clean Cu(111) surface, SiH2I2 adsorbed on a full inhibitor layer of butanethiol (bound by BuSH → C4H9S* + ½ H2; 6.1 per nm²), less one molecule per cell,, 1.48 nm² cell, gas at 10 Pa; transition-state theory on optB88-vdW//r2SCAN+rVV10 (remark: not checked against measurements; with estimated vibrations); log10 of the equilibrium fractional coverage by the intact molecule at 400 °C, ignoring reactions: -7.1
MoOCl4 on a (2×1)-O overlayer at threefold hollows on W(110), θ_O = 1/2 ML, coverage 0.88 per nm², intact; rev-vdW-DF2 (remark: not checked against measurements; partly dissociated, with a bond stretched by over 18%; at best metastable, as a reacted form is lower in r2SCAN+rVV10; a bond of the surface opens); binding energy to the surface (negative if bound): -2.54 eV
SiCl3F* → SiCl2F* + Cl* on the Si-terminated (10-11) surface of hexagonal MoSi2; r2SCAN+rVV10//rev-vdW-DF2 (remark: the same calculation in rev-vdW-DF2 missed its lab check); activation energy from the adsorbed reactant: 0.91 eV; transition-state level on the energy profile, with the gas-phase reactant as zero: 0.49 eV
PhEt adsorbed on Ru(10-15), PhEt: ethylbenzene; rev-vdW-DF2 (remark: this method missed its lab check on binding energies); ΔG_ads (harmonic approximation, 200 °C, 10 Pa): -1.35 eV; ΔG_ads (harmonic approximation, 300 °C, 10 Pa): -1.06 eV; ΔG_ads (harmonic approximation, 400 °C, 10 Pa): -0.78 eV
addition OsO4(g) + H2O(g) → OsO3(OH)2(g); transition-state theory with Eckart tunneling on ωB97M-V//ωB97X-D3(BJ) (remark: not checked against measurements; may be far slower at low pressure); log10 of the high-pressure-limit rate constant (cm³ molecule⁻¹ s⁻¹) at 100 °C: -28.8; log10 of the high-pressure-limit rate constant (cm³ molecule⁻¹ s⁻¹) at 200 °C: -25.4; log10 of the high-pressure-limit rate constant (cm³ molecule⁻¹ s⁻¹) at 300 °C: -23.2; log10 of the high-pressure-limit rate constant (cm³ molecule⁻¹ s⁻¹) at 400 °C: -21.6
hydroxylated monoclinic ZrO2(-111), with 4.5 bridging OH per nm², reaction O-H* + Hf(NMe2)4 → O-Hf(NMe2)3* + HNMe2 (Hf(NMe2)4 = tetrakis(dimethylamido)hafnium) at a full inhibitor layer of bis(dimethylamino)dimethylsilane (bound by SiMe2(NMe2)2 + H* → SiC4H12N* + C2H7N; 2.3 per nm²), less one molecule per cell,, 1.33 nm² cell, gas at 10 Pa; transition-state theory on r2SCAN+rVV10 (remark: not checked against measurements; with estimated vibrations); log10 of net reaction events per site per second at 150 °C, disregarding competing reactions: 4.1; log10 of net reaction events per site per second at 250 °C, disregarding competing reactions: 4.1; log10 of net reaction events per site per second at 350 °C, disregarding competing reactions: 3.6
Ir (iridium) (Fm-3m, #225), surface step with line direction [010] on the (100) plane, unreconstructed, one layer high, from the vicinal (501) surface with terraces 9.6 Å wide, for the Ir atom with 6 neighbours within 3.25 Å; PBEsol; atomic shift from the bulk-truncated position perpendicular to the vicinal plane (positive toward the vacuum): -0.18 angstrom; mean signed deviation of bond lengths from their bulk values: -3.4 %; occupied d-band center relative to the Fermi level: -2.71 eV
gaseous MoCl4(OH), name: tetrachloro(hydroxo)molybdenum; PBE0-D3(BJ)//ωB97X-D3(BJ) (remark: not checked against measurements); first vertical ionization energy: 9.21 eV; first adiabatic ionization energy: 8.99 eV; vertical electron affinity: 3.57 eV; adiabatic electron affinity (EA_a): 3.90 eV; vertical detachment energy of the anion: 4.14 eV